Relaxed structures from a DFT study of the Ga vacancy at the P core of the Lomer edge dislocation in GaP (F-43m)

They can include metastable forms and reference structures, such as a clean host or a free molecule. Learned potentials proposed many of the starting structures, and made any amorphous part.

The defect in the dipole's cell (Ga279P280, charge +1), relaxed in r2SCAN:
559
Lattice="19.1433 -19.3605 -1.9294 19.1434 19.3605 1.9258 0 0 15.4207" pbc="T T T"
Ga 19.061 -17.306 -0.003
P 17.225 -15.884 -0.004
P 21.112 -15.937 -0.004
Ga 19.632 -11.792 -0.004
Ga 23.48 -11.831 -0.004
Ga 15.88 -11.688 -0.004
Ga 12.109 -11.538 -0.002
P 25.484 -10.49 -0.003
P 17.795 -10.353 -0.005
P 21.577 -10.416 -0.004
P 14.042 -10.283 -0.004
P 10.204 -10.23 0
Ga 8.278 -6.407 0.003
Ga 12.127 -6.41 -0.003
Ga 15.88 -6.318 -0.005
Ga 19.61 -6.237 -0.003
Ga 23.465 -6.232 -0.001
Ga 27.387 -6.157 -0.003
Ga 31.313 -6.155 -0.002
P 10.206 -5.164 0
P 6.446 -5.017 0.004
P 13.963 -5.02 -0.003
P 17.671 -4.854 -0.002
P 21.486 -4.843 -0.001
P 25.368 -4.798 0
P 33.331 -4.792 -0.001
P 29.352 -4.689 -0.002
Ga 8.988 -1.196 0.001
Ga 11.418 -1.198 0
Ga 5.294 -0.793 0.002
Ga 15.123 -0.795 0.001
Ga 1.429 -0.716 0.003
Ga 18.997 -0.716 0.007
Ga 22.902 -0.661 0.014
Ga 35.823 -0.674 0.002
Ga 26.899 -0.58 -0.036
Ga 31.862 -0.574 -0.006
P 18.742 -18.656 1.926
Ga 21.359 -14.57 1.92
Ga 17.523 -14.527 1.918
P 19.497 -13.162 1.92
P 23.382 -13.23 1.921
P 15.77 -13.018 1.916
Ga 25.485 -9.054 1.924
Ga 10.203 -8.95 1.929
Ga 14.057 -8.986 1.921
Ga 17.819 -9.011 1.921
Ga 21.597 -9.023 1.922
P 8.267 -7.692 1.931
P 12.143 -7.695 1.925
P 15.936 -7.638 1.922
P 19.69 -7.609 1.923
P 23.531 -7.641 1.924
P 27.418 -7.598 1.925
Ga 10.2 -3.89 1.928
Ga 6.554 -3.709 1.933
Ga 13.853 -3.711 1.923
Ga 17.493 -3.494 1.925
Ga 21.325 -3.462 1.925
Ga 25.273 -3.385 1.925
Ga 33.445 -3.384 1.925
Ga 29.334 -3.244 1.925
P 8.447 -2.438 1.926
P 11.961 -2.441 1.928
P 4.892 -2.132 1.928
P 15.522 -2.135 1.927
P 19.315 -2.078 1.927
P 23.186 -2.046 1.926
P 35.527 -2.047 1.924
P 27.186 -1.94 1.926
P 31.524 -1.94 1.925
Ga 7.841 1.818 1.926
Ga 12.585 1.814 1.929
Ga 3.832 2.006 1.926
Ga 16.62 2.003 1.929
Ga 20.601 2.059 1.928
Ga 24.639 2.098 1.927
Ga 34.326 2.127 1.924
Ga 30.643 2.509 1.925
P 10.213 2.958 1.927
P 5.96 3.308 1.924
P 14.476 3.301 1.931
P 18.501 3.416 1.93
P 22.485 3.475 1.929
P 32.658 3.748 1.924
P 26.352 3.837 1.927
P 28.67 3.911 1.925
Ga 8.265 7.388 1.927
Ga 12.15 7.387 1.928
Ga 16.075 7.526 1.93
Ga 19.918 7.567 1.93
Ga 23.663 7.686 1.929
Ga 27.406 7.884 1.927
P 10.208 8.847 1.928
P 14.073 8.87 1.929
P 17.975 8.945 1.93
P 21.748 9.017 1.93
P 25.475 9.126 1.929
Ga 16.091 13.133 1.929
Ga 19.944 13.127 1.929
Ga 23.664 13.057 1.931
P 18.07 14.52 1.928
P 21.877 14.518 1.928
Ga 19.633 -11.793 3.846
Ga 23.481 -11.831 3.848
Ga 15.877 -11.692 3.842
Ga 12.091 -11.561 3.821
P 17.793 -10.355 3.846
P 21.577 -10.416 3.848
P 14.029 -10.298 3.834
Ga 15.881 -6.319 3.848
Ga 18.996 -0.718 3.848
Ga 22.902 -0.661 3.839
Ga 35.823 -0.675 3.846
P 28.166 1.344 3.802
Ga 18.206 4.784 3.849
Ga 22.046 4.825 3.84
Ga 25.741 5.104 3.839
Ga 32.968 5.062 3.834
Ga 29.216 5.271 3.777
P 23.776 6.352 3.844
P 31.172 6.495 3.815
Ga 19.134 -17.311 3.852
P 17.327 -15.881 3.851
P 21.155 -15.934 3.85
P 25.484 -10.489 3.85
P 10.209 -10.226 3.864
Ga 8.279 -6.407 3.86
Ga 12.128 -6.41 3.853
Ga 19.61 -6.238 3.85
Ga 23.465 -6.232 3.85
Ga 27.387 -6.157 3.853
Ga 31.313 -6.156 3.853
P 10.207 -5.164 3.855
P 6.446 -5.018 3.859
P 13.964 -5.02 3.851
P 17.671 -4.855 3.851
P 21.486 -4.844 3.851
P 25.368 -4.798 3.85
P 33.331 -4.792 3.852
P 29.352 -4.689 3.852
Ga 8.989 -1.196 3.854
Ga 11.418 -1.198 3.853
Ga 5.294 -0.793 3.854
Ga 15.123 -0.794 3.851
Ga 1.429 -0.716 3.852
Ga 26.899 -0.581 3.888
Ga 31.862 -0.574 3.856
P 7.406 0.496 3.852
P 13.011 0.49 3.858
P 3.486 0.658 3.854
P 16.938 0.653 3.858
P 20.833 0.7 3.859
P 24.759 0.758 3.877
P 33.989 0.768 3.855
P 30.363 1.251 3.889
Ga 10.209 4.429 3.852
Ga 6.136 4.694 3.851
Ga 14.282 4.689 3.854
P 8.241 5.939 3.853
P 12.178 5.937 3.854
P 16.18 6.124 3.855
P 20.067 6.193 3.851
P 27.419 6.659 3.89
Ga 10.207 10.296 3.854
Ga 14.071 10.307 3.855
Ga 17.954 10.339 3.856
Ga 21.727 10.356 3.857
Ga 25.476 10.406 3.861
P 16.022 11.723 3.855
P 23.599 11.746 3.859
P 12.139 11.763 3.855
P 19.859 11.756 3.856
Ga 18.242 15.898 3.855
Ga 22.062 15.875 3.856
P 20.244 17.29 3.854
P 18.759 -18.656 5.78
Ga 21.377 -14.568 5.778
Ga 17.558 -14.522 5.777
P 19.521 -13.155 5.777
P 23.393 -13.227 5.777
P 15.812 -13.004 5.778
Ga 25.484 -9.056 5.778
Ga 14.054 -8.996 5.765
Ga 17.819 -9.014 5.774
Ga 21.597 -9.024 5.776
Ga 10.211 -8.947 5.792
P 8.269 -7.694 5.787
P 12.148 -7.694 5.782
P 15.933 -7.645 5.771
P 19.689 -7.61 5.776
P 23.53 -7.642 5.777
P 27.417 -7.6 5.779
Ga 10.2 -3.889 5.782
Ga 6.554 -3.708 5.786
Ga 13.854 -3.709 5.775
Ga 17.491 -3.496 5.778
Ga 21.321 -3.46 5.775
Ga 25.249 -3.406 5.784
Ga 33.451 -3.391 5.78
Ga 29.347 -3.263 5.789
P 8.447 -2.438 5.779
P 11.961 -2.44 5.781
P 4.892 -2.13 5.782
P 15.521 -2.132 5.78
P 19.311 -2.075 5.777
P 23.181 -2.04 5.772
P 27.176 -1.982 5.795
P 35.528 -2.044 5.776
P 31.526 -1.949 5.781
Ga 7.85 1.818 5.78
Ga 12.559 1.813 5.783
Ga 3.861 2.004 5.781
Ga 16.552 1.999 5.783
Ga 20.425 2.046 5.784
Ga 24.219 2.114 5.777
Ga 34.484 2.104 5.777
Ga 27.695 2.486 5.766
Ga 30.959 2.562 5.761
P 10.207 2.959 5.781
P 5.975 3.309 5.779
P 14.438 3.302 5.785
P 18.402 3.422 5.784
P 22.225 3.481 5.782
P 25.791 3.773 5.774
P 32.905 3.759 5.775
P 29.3 4.102 5.767
Ga 8.265 7.388 5.78
Ga 12.15 7.387 5.781
Ga 16.074 7.526 5.781
Ga 19.92 7.565 5.778
Ga 23.67 7.676 5.777
Ga 27.413 7.898 5.821
P 10.208 8.847 5.781
P 14.073 8.87 5.781
P 17.976 8.943 5.781
P 21.753 9.011 5.78
P 25.475 9.125 5.795
Ga 16.091 13.132 5.782
Ga 19.944 13.127 5.783
Ga 23.663 13.058 5.787
P 18.07 14.52 5.782
P 21.876 14.519 5.783
Ga 19.143 -17.312 7.708
P 17.34 -15.878 7.707
P 21.162 -15.933 7.706
Ga 19.643 -11.789 7.705
Ga 23.485 -11.83 7.706
Ga 15.894 -11.684 7.707
Ga 12.13 -11.522 7.709
P 25.487 -10.489 7.707
P 21.583 -10.413 7.705
P 14.06 -10.271 7.707
P 17.807 -10.348 7.706
P 10.204 -10.245 7.71
Ga 8.28 -6.405 7.712
Ga 12.134 -6.405 7.707
Ga 15.875 -6.329 7.704
Ga 19.607 -6.24 7.704
Ga 23.457 -6.241 7.708
Ga 27.382 -6.165 7.709
Ga 31.318 -6.164 7.71
P 10.209 -5.164 7.709
P 6.446 -5.016 7.713
P 13.967 -5.016 7.705
P 17.665 -4.86 7.705
P 21.482 -4.843 7.704
P 25.359 -4.81 7.709
P 33.334 -4.796 7.707
P 29.352 -4.701 7.711
Ga 8.987 -1.199 7.709
Ga 11.416 -1.201 7.708
Ga 5.298 -0.794 7.71
Ga 15.111 -0.799 7.708
Ga 1.438 -0.72 7.71
Ga 18.974 -0.728 7.708
Ga 22.866 -0.685 7.706
Ga 35.84 -0.683 7.706
Ga 26.813 -0.612 7.709
Ga 31.887 -0.592 7.707
P 7.41 0.497 7.707
P 13.002 0.491 7.713
P 3.494 0.658 7.709
P 16.919 0.653 7.712
P 20.797 0.699 7.711
P 24.684 0.774 7.708
P 34.018 0.772 7.708
P 28.221 1.275 7.73
P 30.457 1.287 7.707
Ga 10.206 4.429 7.709
Ga 6.143 4.695 7.707
Ga 14.267 4.69 7.712
Ga 18.175 4.789 7.711
Ga 21.991 4.839 7.709
Ga 25.665 5.082 7.701
Ga 33.018 5.078 7.701
Ga 29.333 5.341 7.694
P 8.243 5.94 7.708
P 12.17 5.939 7.71
P 16.16 6.13 7.712
P 20.029 6.205 7.713
P 23.732 6.365 7.711
P 27.416 6.577 7.715
P 31.259 6.561 7.703
Ga 10.207 10.294 7.709
Ga 14.071 10.305 7.709
Ga 17.954 10.338 7.709
Ga 21.727 10.353 7.709
Ga 25.472 10.409 7.721
P 16.022 11.722 7.709
P 23.596 11.747 7.716
P 12.14 11.761 7.709
P 19.859 11.754 7.709
Ga 18.242 15.898 7.708
Ga 22.061 15.877 7.709
P 20.243 17.293 7.707
P 18.759 -18.656 9.635
Ga 21.377 -14.568 9.635
Ga 17.558 -14.522 9.636
P 19.521 -13.155 9.634
P 23.393 -13.227 9.634
P 15.812 -13.004 9.636
Ga 25.482 -9.058 9.636
Ga 14.054 -8.995 9.648
Ga 17.819 -9.011 9.637
Ga 21.594 -9.026 9.636
Ga 10.211 -8.947 9.628
P 8.269 -7.694 9.637
P 12.148 -7.692 9.632
P 15.933 -7.642 9.64
P 19.689 -7.607 9.636
P 23.526 -7.646 9.636
P 27.416 -7.604 9.636
Ga 10.199 -3.89 9.637
Ga 6.553 -3.709 9.642
Ga 13.851 -3.711 9.634
Ga 17.484 -3.501 9.634
Ga 21.309 -3.47 9.635
Ga 25.237 -3.409 9.636
Ga 33.456 -3.395 9.636
Ga 29.346 -3.264 9.636
P 8.446 -2.439 9.635
P 11.96 -2.441 9.638
P 4.893 -2.13 9.638
P 15.517 -2.134 9.637
P 19.302 -2.081 9.636
P 23.165 -2.05 9.636
P 27.158 -1.968 9.636
P 31.531 -1.95 9.635
P 35.534 -2.048 9.635
Ga 7.852 1.817 9.636
Ga 12.553 1.812 9.639
Ga 3.866 2.003 9.637
Ga 16.542 1.998 9.639
Ga 20.41 2.044 9.638
Ga 24.198 2.103 9.638
Ga 34.5 2.106 9.634
Ga 27.694 2.551 9.636
Ga 30.983 2.561 9.635
P 10.205 2.959 9.638
P 5.978 3.309 9.635
P 14.431 3.303 9.641
P 18.391 3.423 9.64
P 22.211 3.482 9.639
P 25.764 3.772 9.637
P 32.924 3.765 9.634
P 29.334 4.112 9.636
Ga 8.265 7.388 9.637
Ga 12.147 7.387 9.638
Ga 16.067 7.528 9.64
Ga 19.905 7.573 9.641
Ga 23.65 7.686 9.639
Ga 27.408 7.855 9.637
P 10.207 8.847 9.637
P 14.068 8.872 9.638
P 17.966 8.949 9.64
P 21.739 9.019 9.641
P 25.479 9.109 9.639
Ga 16.094 13.128 9.638
Ga 19.945 13.124 9.638
Ga 23.66 13.063 9.64
P 18.071 14.518 9.636
P 21.873 14.523 9.637
P 28.221 1.275 11.543
Ga 19.134 -17.311 11.563
P 17.328 -15.881 11.562
P 21.156 -15.934 11.562
Ga 19.632 -11.793 11.565
Ga 23.48 -11.832 11.564
Ga 15.877 -11.691 11.571
Ga 12.091 -11.561 11.597
P 25.484 -10.491 11.564
P 17.793 -10.354 11.565
P 21.576 -10.416 11.564
P 14.029 -10.297 11.579
P 10.21 -10.225 11.555
Ga 8.279 -6.407 11.566
Ga 12.127 -6.409 11.562
Ga 15.88 -6.318 11.563
Ga 19.608 -6.236 11.565
Ga 23.457 -6.24 11.563
Ga 27.382 -6.164 11.562
Ga 31.317 -6.162 11.562
P 10.206 -5.164 11.565
P 6.446 -5.017 11.568
P 13.963 -5.019 11.563
P 17.67 -4.853 11.566
P 21.484 -4.841 11.568
P 25.359 -4.809 11.562
P 33.333 -4.795 11.565
P 29.352 -4.7 11.561
Ga 8.987 -1.199 11.565
Ga 11.415 -1.202 11.565
Ga 5.298 -0.794 11.567
Ga 15.111 -0.798 11.565
Ga 1.439 -0.72 11.567
Ga 18.973 -0.728 11.565
Ga 22.866 -0.685 11.567
Ga 35.84 -0.683 11.563
Ga 26.813 -0.613 11.563
Ga 31.887 -0.592 11.563
P 7.41 0.497 11.563
P 13.002 0.491 11.568
P 3.494 0.658 11.564
P 16.919 0.653 11.567
P 20.797 0.699 11.565
P 24.684 0.774 11.567
P 34.018 0.772 11.561
P 30.457 1.287 11.564
Ga 10.206 4.429 11.566
Ga 6.143 4.695 11.564
Ga 14.267 4.69 11.569
Ga 18.175 4.789 11.569
Ga 21.991 4.839 11.57
Ga 25.665 5.082 11.573
Ga 33.018 5.078 11.568
Ga 29.333 5.341 11.578
P 8.243 5.94 11.565
P 12.17 5.939 11.567
P 16.16 6.13 11.569
P 20.029 6.205 11.569
P 23.732 6.364 11.567
P 27.416 6.577 11.559
P 31.259 6.561 11.567
Ga 10.207 10.292 11.566
Ga 14.073 10.303 11.568
Ga 17.955 10.338 11.571
Ga 21.727 10.354 11.572
Ga 25.472 10.41 11.558
P 16.023 11.722 11.568
P 23.596 11.748 11.565
P 12.141 11.757 11.567
P 19.859 11.756 11.569
Ga 18.246 15.894 11.565
Ga 22.063 15.875 11.566
P 20.246 17.291 11.564
P 18.743 -18.656 13.489
Ga 21.358 -14.57 13.492
Ga 17.523 -14.527 13.495
P 19.497 -13.162 13.492
P 23.381 -13.23 13.49
P 15.77 -13.018 13.498
Ga 25.483 -9.055 13.491
Ga 14.057 -8.985 13.492
Ga 17.819 -9.011 13.49
Ga 21.596 -9.023 13.491
Ga 10.203 -8.95 13.491
P 8.267 -7.691 13.494
P 12.143 -7.695 13.49
P 15.936 -7.638 13.49
P 19.689 -7.609 13.491
P 23.529 -7.642 13.492
P 27.417 -7.6 13.492
Ga 10.199 -3.89 13.493
Ga 6.554 -3.709 13.498
Ga 13.852 -3.71 13.49
Ga 17.492 -3.492 13.494
Ga 21.321 -3.459 13.497
Ga 25.25 -3.405 13.488
Ga 33.451 -3.39 13.492
Ga 29.347 -3.263 13.483
P 8.446 -2.438 13.492
P 11.96 -2.44 13.495
P 4.892 -2.131 13.494
P 15.52 -2.133 13.494
P 19.312 -2.072 13.497
P 23.182 -2.039 13.502
P 27.176 -1.981 13.478
P 35.528 -2.043 13.494
P 31.526 -1.949 13.49
Ga 7.85 1.817 13.492
Ga 12.559 1.813 13.495
Ga 3.861 2.004 13.492
Ga 16.552 1.999 13.495
Ga 20.425 2.046 13.492
Ga 24.219 2.114 13.498
Ga 34.484 2.104 13.491
Ga 27.695 2.486 13.507
Ga 30.959 2.562 13.51
P 10.207 2.959 13.494
P 5.975 3.309 13.491
P 14.438 3.302 13.497
P 18.402 3.422 13.497
P 22.225 3.481 13.497
P 25.791 3.773 13.5
P 32.906 3.759 13.494
P 29.301 4.101 13.505
Ga 8.264 7.387 13.494
Ga 12.15 7.386 13.496
Ga 16.075 7.525 13.499
Ga 19.92 7.565 13.503
Ga 23.67 7.677 13.501
Ga 27.413 7.898 13.453
P 10.208 8.845 13.495
P 14.073 8.869 13.497
P 17.976 8.944 13.5
P 21.753 9.011 13.501
P 25.475 9.126 13.484
Ga 16.093 13.13 13.495
Ga 19.944 13.128 13.496
Ga 23.663 13.059 13.495
P 18.07 14.521 13.495
P 21.876 14.52 13.494
P 7.407 0.496 15.418
P 13.011 0.49 15.423
P 3.486 0.658 15.419
P 16.937 0.653 15.421
P 20.834 0.701 15.418
P 24.76 0.758 15.398
P 33.99 0.769 15.414
P 30.364 1.251 15.382
Ga 10.209 4.429 15.423
Ga 6.136 4.694 15.42
Ga 14.282 4.689 15.426
Ga 18.207 4.783 15.431
Ga 22.046 4.825 15.439
Ga 25.741 5.104 15.435
Ga 32.969 5.062 15.435
P 8.241 5.938 15.421
P 12.178 5.936 15.423
P 16.181 6.124 15.427
P 20.067 6.193 15.431
P 23.776 6.352 15.434
P 27.418 6.659 15.384
Ga 10.207 10.294 15.421
Ga 14.072 10.306 15.423
Ga 17.955 10.339 15.424
Ga 21.728 10.356 15.424
Ga 25.476 10.406 15.418
P 16.023 11.723 15.423
P 23.599 11.746 15.422
P 12.14 11.762 15.422
P 19.859 11.756 15.423
Ga 18.242 15.899 15.423
Ga 22.062 15.876 15.423
P 20.244 17.292 15.421
P 28.167 1.343 15.47
Ga 29.216 5.271 15.494
P 31.172 6.495 15.455
